First-principles data

[r2SCAN meta-GGA] an O vacancy holding one H in amorphous In-Ga-Zn oxide (In:Ga:Zn = 4:2:3), mean over sites, Fermi level at the conduction band minimum, against ½O2 and ½H2 (remark: a learned potential made the glass; not checked against measurements): E_f (q = +1) = 3.00 eV
[ωB97M-V//PBE0-D3(BJ)] gas-phase reaction AlCl3(PMe3) → AlCl3 + PMe3 (remark: this method missed its lab check): bond dissociation enthalpy (BDE) at 298 K = 147.6 kJ mol⁻¹, reaction Gibbs free energy at 298 K and 1 bar = 101 kJ mol⁻¹, reaction Gibbs free energy at 500 K and 1 bar = 66 kJ mol⁻¹, reaction Gibbs free energy at 700 K and 1 bar = 32 kJ mol⁻¹
[vdW-DF2] AlMe2Cl adsorbed on the bare NiAl(110) surface, undissociated, 1.08 molecules/nm² (remark: the same calculation in r2SCAN+rVV10 missed its lab check; counts from the monomer, though the vapour can be largely dimers): adsorption energy (negative if bound) = -0.62 eV
[r2SCAN+rVV10] α-cristobalite SiO2(101) with 4.9 single silanols per nm², band of the bend of CH bonded to two C and Ru (mixed with the C-C stretch of CH bonded to two C and Ru; umbrella of CH3 bonded to C; the highest in wavenumber of 5 such; 2 modes per cell) at the reacting site after the step O-H* + Ru(EtCp)(dmpd) → O-Ru(EtCp)* + Hdmpd (dmpd = 2,4-dimethylpentadienyl), 1.6 nm² cell (remark: the product may have lower forms): portion of the band attributable to the stated motion = 36 %
[HSE06 hybrid DFT] β-silicon nitride, Al(Si)-H(i) pair, charge -1, spin 1/2, about Cs symmetry, nucleus: N with 3 Si at 1.73 to 1.75 Å, 2.46 Å from the atom with the most spin (remark: this charge is never the stable one): ¹⁴N Fermi contact hyperfine constant = 4.55 MHz, axial part b of the ¹⁴N hyperfine interaction (A∥ = a_iso + 2b) = 2.54 MHz, ¹⁴N nuclear quadrupole coupling constant = -2.33 MHz, nuclear quadrupole coupling asymmetry η = 0.15, local spin population from Voronoi analysis = 0.040 electrons, site-projected net spin of s character (PAW sphere) = 0.002 electrons
[r2SCAN+rVV10] short-circuited Ru(0001)/Pca2_1-Hf0.5Zr0.5O2(111)/Ru(0001) heterostructure, 6 cation planes thick, ordered alloy, hcp Ru strained to fit the film, abrupt single-domain model, polarization counted from cubic fluorite, with 1/2 O removed for each outermost cation at its top interface, polarized toward the top interface, planes counted from the interface that the polarization points away from (remark: not checked against measurements): out-of-plane polar off-centering of cations relative to anions in cation plane 1 = 0.14 Å, out-of-plane polar off-centering of cations relative to anions in cation plane 2 = 0.16 Å, out-of-plane polar off-centering of cations relative to anions in cation plane 3 = 0.16 Å, out-of-plane polar off-centering of cations relative to anions in cation plane 4 = 0.15 Å, out-of-plane polar off-centering of cations relative to anions in cation plane 5 = 0.15 Å
[optB88-vdW//rev-vdW-DF2] the reaction Ta(CH3CH(CH2)CH3)Br4* → Ta(CH3C(CH2)CH3)Br4* + H* on Al-terminated Al3Ta(110) (remark: the same calculation in rev-vdW-DF2 missed its lab check; the barrier may be too low, as DFT didn't follow the whole path): barrier height from the adsorbed reactant to the transition state = 1.51 eV
[HSE06 hybrid DFT] YIr2Si2 in P4/nmm, r2SCAN structure: ρ₀λ product along a (constant mean free path approximation) = 12.1 ×10⁻¹⁶ Ω m², c-axis ρ₀λ figure of merit in the constant-mean-free-path approximation = 50.0 ×10⁻¹⁶ Ω m², ρ×λ figure of merit (constant mean free path, from the isotropic average of the conductivity tensor) = 16.2 ×10⁻¹⁶ Ω m²
[DD-r2SCAN] sapphire (alumina), Rh(Al), ground-state structure at each charge state q (remark: the supercell may bias an open shell's anisotropy; not checked against measurements): dE_f/dε_∥ ((001) biaxial strain, tension positive, charge state +1, E_F = E_VBM) = -60 meV/%, strain sensitivity of the charged-state formation energy at the VBM, q = +1, uniaxial tensile stress along [100], signed per unit tensile strain = -21 meV/%
[CCSD(T) with measured sublimation enthalpies and rev-vdW-DF2's formation energy of the solid] the reaction 3/2 [RhCl(CO)2]2(g) + 11/6 Si3H8(g) → Rh3Si4(s) + 3/2 SiCl2(g) + 6 CO(g) + 22/3 H2(g): ΔH_r at 298 K = -3.90 eV
[r2SCAN + T-matrix and Boltzmann transport] diamond (carbon), Cd(C), q = -2, defect density 1×10²⁰ cm⁻³, without phonon-carrier scattering (remark: this method missed its lab check on dopants that give free carriers): average inverse relaxation time for phonon-defect scattering at 4 THz (force-constant change ΔK only) = 0.31 ns⁻¹, average inverse relaxation time for phonon-defect scattering at 6 THz (force-constant change ΔK only) = 1.7 ns⁻¹, average inverse relaxation time for phonon-defect scattering at 8 THz (force-constant change ΔK only) = 6.0 ns⁻¹, average inverse relaxation time for phonon-defect scattering at 12 THz (force-constant change ΔK only) = 75 ns⁻¹, average inverse relaxation time for phonon-defect scattering at 16 THz (force-constant change ΔK only) = 200 ns⁻¹, average inverse relaxation time for phonon-defect scattering at 24 THz (force-constant change ΔK only) = 120 ns⁻¹
[RPBE] O at the Σ3 symmetric tilt boundary with (111) boundary plane and [1-10] tilt axis in fcc Al, one segregated atom for every 0.83 nm² of boundary (remark: the same calculation in r2SCAN missed its lab check): E_seg,min (from a bulk Al interstitial site, negative if bound) = -0.01 eV